First-principles data

| formula | symmetry | system | method | remark | lowest principal value of the saddle's elastic dipole less the ground state's orientation average (positive if it expands the crystal) [eV] | middle principal value of the saddle's elastic dipole less the ground state's orientation average (positive if it expands the crystal) [eV] | highest principal value of the saddle's elastic dipole less the ground state's orientation average (positive if it expands the crystal) [eV] |
|---|---|---|---|---|---|---|---|
| hexagonal close-packed Ru | - | carbon diffusing interstitially, path: the lowest for long-range travel along one line | PBEsol | a rival form or path lies close; this method missed its lab check | -10.4 | 11.0 | 11.0 |
| zinc-blende InP | F-43m | Al migration by the interstitial mechanism, path: the lowest for long-range travel, charge +3 | HSE06 | the same calculation in r2SCAN missed its lab check | -5.9 | -3.6 | 0.5 |
| alpha-quartz SiO<sub>2</sub> | #154 | arsenic diffusing interstitially, path: the lowest for long-range travel along one line, charge -1 | HSE06 | a rival form or path lies close; depends on the cell's size; not checked against measurements | -7.5 | -2.6 | 10.4 |
| bixbyite In<sub>2</sub>O<sub>3</sub> | - | vacancy-assisted diffusion of substitutional zirconium on indium sites, path: the lowest for long-range travel, charge -2 | r2SCAN | a rival form or path lies close; not checked against measurements | -14.6 | -0.4 | 3.2 |
| hexagonal La<sub>2</sub>O<sub>3</sub> | - | gallium diffusing interstitially, path: the lowest for long-range travel within one plane, charge +1 | DD-r²SCAN | a rival form or path lies close; not checked against measurements | 2.5 | 12.1 | 20.9 |
| beta-Ga<sub>2</sub>O<sub>3</sub> | - | manganese diffusing interstitially, path: the lowest for long-range travel along one line, charge +3 | r2SCAN | a rival form or path lies close; the supercell may bias an open shell's anisotropy; not checked against measurements | -4.7 | -2.1 | 2.8 |
| InGaZnO<sub>4</sub> | #10 | sulfur diffusing interstitially, with its cations ordered, path: the lowest for long-range travel along one line, charge +2 | PBEsol | a rival form or path lies close; not checked against measurements | -3.0 | 1.2 | 7.1 |
| alpha-Al<sub>2</sub>O<sub>3</sub> | #167 | bromine diffusing interstitially, path: the lowest for long-range travel, charge +1 | r2SCAN | a rival form or path lies close; not checked against measurements | -20.5 | -3.0 | 17.2 |
| rutile GeO<sub>2</sub> | #136 | vacancy-assisted diffusion of substitutional fluorine on oxygen sites, path: the lowest for long-range travel, charge +1 | HSE06 | a rival form or path lies close; not checked against measurements | 12.4 | 14.6 | 36.4 |
| Ta | #229 | vacancy-assisted diffusion of substitutional ruthenium on tantalum sites, path: the lowest for long-range travel | r2SCAN | the same calculation in PBEsol missed its lab check | 0.7 | 2.8 | 2.8 |
| Ag | #225 | vacancy-assisted diffusion of substitutional silicon on silver sites, path: the lowest for long-range travel | PBEsol | a rival form or path lies close; this method missed its lab check | 0.3 | 1.9 | 4.0 |
| fcc Cu | - | vacancy-assisted diffusion of substitutional ruthenium on copper sites, path: the lowest for long-range travel | PBEsol | a rival form or path lies close; this method missed its lab check | -5.3 | 0.1 | 5.4 |
| fluorite-type CoSi<sub>2</sub> | - | vacancy-assisted diffusion of substitutional tantalum on cobalt sites, path: the lowest for long-range travel | r2SCAN | not checked against measurements | -2.6 | 8.9 | 16.4 |
| C | Fd-3m | Br migration by the interstitial mechanism, path: the lowest for long-range travel, charge -1 | HSE06 | depends on the cell's size; the same calculation in r2SCAN missed its lab check | -41.2 | 5.1 | 21.4 |
| Al | #225 | vacancy-assisted diffusion of substitutional magnesium on aluminum sites, path: the lowest for long-range travel | PBEsol | a rival form or path lies close; this method missed its lab check | -0.2 | 0.2 | 4.9 |
| Si2N2O | Cmc21 | Na migration by the interstitial mechanism, path: the lowest for long-range travel along one line, charge +1 | r2SCAN | not checked against measurements | 0.4 | 0.4 | 8.3 |
| zinc blende GaP | - | hydrogen diffusing interstitially, path: the lowest for long-range travel, charge -1 | HSE06 | not checked against measurements | -5.6 | 2.5 | 2.5 |
| Mo | #229 | vacancy-assisted diffusion of substitutional zinc on molybdenum sites, path: the lowest for long-range travel | r2SCAN | the same calculation in PBEsol missed its lab check | -3.3 | 2.4 | 3.2 |
| Cu2O | Pn-3m | Na migration by the interstitial mechanism, path: the lowest for long-range travel, charge +1 | HSE06 | not checked against measurements | -0.3 | 0.0 | 3.5 |
| beta-Si<sub>3</sub>N<sub>4</sub> | #176 | boron diffusing interstitially, path: the lowest for long-range travel along one line, charge -1 | PBEsol | a rival form or path lies close; not checked against measurements | -19.9 | 10.4 | 24.3 |
| HfZrO<sub>4</sub> | #7 | manganese diffusing interstitially, an ordered alloy, path: the lowest for long-range travel along one line, charge 0 | HSE06 | a change of spin could lower the barrier; a rival form or path lies close; the supercell may bias an open shell's anisotropy; not checked against measurements | -0.9 | 7.4 | 15.8 |
| wurtzite ZnO | P63mc | Be migration by the interstitial mechanism, path: the lowest for long-range travel within one plane, charge +2 | HSE06 | not checked against measurements | -6.1 | -1.3 | -0.5 |
| rock salt TaC | #225 | boron diffusing interstitially, path: the lowest for long-range travel | r2SCAN | a rival form or path lies close; not checked against measurements | -4.2 | -1.8 | 23.4 |
| monoclinic HfO<sub>2</sub> | #14 | potassium diffusing interstitially, path: the lowest for long-range travel along one line, charge +1 | HSE06 | a rival form or path lies close; not checked against measurements | -0.9 | 16.0 | 17.6 |
| body-centered cubic Nb | - | vacancy-assisted diffusion of substitutional zinc on niobium sites, path: the lowest for long-range travel | PBEsol | an unconfirmed saddle; this method missed its lab check | -0.9 | 3.9 | 3.9 |
| 4H-SiC | P63mc | As migration by the vacancy mechanism, path: the lowest for long-range travel, on Si's site, paired with a vacancy of Si, charge +1 | HSE06 | a change of spin could lower the barrier; a rival form or path lies close; not checked against measurements | -3.8 | 19.9 | 28.8 |
| wurtzite GaN | #186 | chlorine diffusing interstitially, path: the lowest for long-range travel, charge +1 | PBEsol | a rival form or path lies close; not checked against measurements | -10.7 | 1.6 | 14.8 |
| monoclinic ZrO<sub>2</sub> | #14 | vacancy-assisted diffusion of substitutional hafnium on zirconium sites, path: the lowest for long-range travel along one line, charge -4 | r2SCAN | a rival form or path lies close; not checked against measurements | -16.5 | 0.6 | 4.7 |
| WC-type TaN | - | carbon diffusing interstitially, path: the lowest for long-range travel | RPBE | a rival form or path lies close; a doubtful electronic state; not checked against measurements | -19.4 | 1.1 | 9.7 |
| w-AlN | - | vacancy-assisted diffusion of substitutional lanthanum on aluminum sites, path: the lowest for long-range travel within one plane, charge -3 | PBEsol | not checked against measurements | -8.0 | -4.8 | 15.4 |
| BN | #216 | vacancy-assisted diffusion of substitutional phosphorus on nitrogen sites, path: the lowest for long-range travel, charge +1 | HSE06 | not checked against measurements | -10.4 | -0.2 | 37.2 |
| face-centered cubic Ir | - | vacancy-assisted diffusion of substitutional cobalt on iridium sites, path: the lowest for long-range travel | r2SCAN | the same calculation in PBEsol missed its lab check | -1.3 | 3.7 | 14.7 |